Computed values

F-covered monoclinic HfO$_2$($\bar{1}$11), 18.3 F atoms/nm², reaction HfH3* + F* + SiH4(g) → HfH4* + SiH3F(g) at a top Hf atom (originally bonded to 6 F; already out on the surface, 6.3 Å from its lattice site), restructured surface, 1.31 nm² supercell | rev-vdW-DF2//r2SCAN+rVV10 (remark: not checked against measurements; includes a rearrangement of the surface; the last uptake includes an O atom's return to its site; the surface has many rebuilt forms, and lower ones may exist; the surface is metastable, as it has a lower form) | ligand uptake energy (negative = exothermic) 0.80 eV
six-coordinate site of α-AlF$_3$(01$\bar{1}$2), reaction Al* + CO(g) → Al(CO)* at a top Al atom (originally bonded to 6 F), 1.92 nm² supercell | r2SCAN+rVV10 (remark: not checked against measurements; a state may be metastable) | ligand uptake energy (negative = exothermic) -0.42 eV
fivefold-coordinated site on ScF$_3$(100), reaction Sc(tfac)2* + F* + Htfac(g) → Sc(tfac)3* + HF(g) (tfac = trifluoroacetylacetonate) at a top Sc atom (originally bonded to 5 F), 1.62 nm² supercell | HSE06-D3(BJ)//r2SCAN+rVV10 (remark: not checked against measurements; a state may be metastable; crowded by its periodic images; includes a rearrangement of the surface) | ligand uptake energy (negative = exothermic) 1.51 eV